Computed values

Crystal & System & Functional & Remark & Result \\
\hline
P at the Σ13 symmetric tilt grain boundary of fcc Cu with boundary plane (431) and tilt axis [-111] & solute at its minimum-energy site, area per solute 0.98 nm² & r2SCAN & - & distance between the phosphorus solute and its closest copper neighbor 2.22 Å; net Bader charge of the P solute -0.57 e; Voronoi volume of the P solute 10.9 Å³ \\
indium phosphide & Se_P-V_In, charge -1, spin 1/2, about Cs symmetry, nucleus: In with 4 P at 2.55 to 2.57 Å, 2.55 Å from the atom with the most spin & HSE06 & the isotropic part lacks core polarization & ¹¹⁵In isotropic hyperfine constant -100 MHz; axial hyperfine parameter b for indium-115 (with A∥ = a + 2b) -1.68 MHz \\